Computed values

Hf2Zr2Al3 (space group P6/mmm, no. 191) by HSE06 => DOS near E_F (about ±0.2 eV) 0.300 states/eV per atom
TiGa7 (space group Fm-3m, no. 225), +0.5% biaxial strain in the (001) plane by HSEsol => DOS near E_F (about ±0.2 eV) 0.460 states/eV per atom, strain energy E_s 0.328 meV atom⁻¹, half-trace of the in-plane stress tensor (compression negative) 0.605 GPa
Pd2Co3Pt2Ni (space group I-4m2, no. 119), +1.5% biaxial strain in the (100) plane, other dimensions held by PBEsol (remark: doubtful: the cells may differ in a second way, such as a distortion that only some of them made, so their differences needn't come from the stated change) => DOS near E_F (about ±0.2 eV) 1.216 states/eV per atom
Cd2PtSSe2 (space group P-3m1, no. 164) by WC => DOS near E_F (about ±0.2 eV) 0.326 states/eV per atom
TaNi2Zn3 (space group P4/mmm, no. 123) by PBEsol => DOS near E_F (about ±0.2 eV) 0.493 states/eV per atom
W2Cr3N5 (space group P-6m2, no. 187) by LDA => DOS near E_F (about ±0.2 eV) 0.774 states/eV per atom
TaRuCu4 (space group F-43m, no. 216) by r2SCAN => DOS near E_F (about ±0.2 eV) 0.596 states/eV per atom, Voigt–Reuss–Hill shear modulus 81.86 GPa, modulus of elasticity (Hill average) 218.7 GPa, C11 363.8 GPa, C12 151.2 GPa, C44 68.67 GPa
Y3Co2Sn3 (space group C2/m, no. 12), -2.25% biaxial strain in the (001) plane, other dimensions held by PBEsol => DOS near E_F (about ±0.2 eV) 0.663 states/eV per atom, strain energy E_s 15.70 meV atom⁻¹, half-trace of the in-plane stress tensor (compression negative) -5.367 GPa
β1-Cu3Al (space group Fm-3m, no. 225), +0.75% biaxial strain in the (110) plane by WC => DOS near E_F (about ±0.2 eV) 0.269 states/eV per atom, mean Fermi speed 11.71 10⁵ m/s, strain energy E_s 1.687 meV atom⁻¹, half-trace of the in-plane stress tensor (compression negative) 2.839 GPa
Ta2Se3 (space group P2_1/m, no. 11), -1.5% biaxial strain in the (001) plane by HISS => DOS near E_F (about ±0.2 eV) 0.270 states/eV per atom, strain energy E_s 4.439 meV atom⁻¹, half-trace of the in-plane stress tensor (compression negative) -2.031 GPa
MgSnBi2 (space group P4/mmm, no. 123), on the lattice of CdSnBi2 by HSE06 (remark: doubtful) => DOS near E_F (about ±0.2 eV) 0.429 states/eV per atom, mean Fermi speed 9.968 10⁵ m/s
CuTi4Al5 (space group P4/mmm), +0.75% shear strain between [001] and [110] by HSE06 => DOS near E_F (about ±0.2 eV) 0.484 states/eV per atom, strain energy E_s 0.328 meV atom⁻¹, τ_shear 0.917 GPa
Ti4Nb5 (space group P-3m1) by r2SCAN => DOS near E_F (about ±0.2 eV) 1.809 states/eV per atom
HfZr2Cu (space group P4/mmm, no. 123) by HSE06 => DOS near E_F (about ±0.2 eV) 0.521 states/eV per atom
Pd3S (space group Cmcm) by PBEsol => DOS near E_F (about ±0.2 eV) 0.383 states/eV per atom
RuNi3 (space group Pm-3m, no. 221), on the lattice of RuPd3 by PBEsol => DOS near E_F (about ±0.2 eV) 1.511 states/eV per atom, mean Fermi speed 2.099 10⁵ m/s, DOS spin polarization near E_F -50.51 %, Voigt–Reuss–Hill shear modulus 41.91 GPa, modulus of elasticity (Hill average) 100.5 GPa, C11 96.57 GPa
Pb3Hg2Te5 (space group R-3m) by r2SCAN => DOS near E_F (about ±0.2 eV) 0.198 states/eV per atom
FeB-type titanium monosilicide (space group Pnma, no. 62) by HSE06 => DOS near E_F (about ±0.2 eV) 0.198 states/eV per atom
SnPdTe3Se (space group P3m1, no. 156) by r2SCAN => DOS near E_F (about ±0.2 eV) 0.384 states/eV per atom
CaTiSe3 (space group Pm-3m, no. 221) by PBEsol => DOS near E_F (about ±0.2 eV) 0.405 states/eV per atom
TaSn2S6 (space group C2/m, no. 12) by LDA => DOS near E_F (about ±0.2 eV) 0.197 states/eV per atom
Ag3Sn4 (space group P-3m1, no. 164) by BEEF-vdW (remark: doubtful: the average over energy may be far from the value at the Fermi level itself, and can even change the other way) => DOS near E_F (about ±0.2 eV) 0.416 states/eV per atom
TaZr2S2Se4 (space group P3m1, no. 156), on the lattice of TaMo2S2Se4 by r2SCAN+rVV10 => DOS near E_F (about ±0.2 eV) 0.424 states/eV per atom
AuBiF6 (space group Fm-3m, no. 225) by LAK => DOS near E_F (about ±0.2 eV) 0.468 states/eV per atom